Calculated properties

Task: estimate the r2SCAN result for LiNbO2S in Cc, no. 9 (+2.25% biaxial strain parallel to (001), zero out-of-plane strain).
Answer: calculated band gap 0.95 eV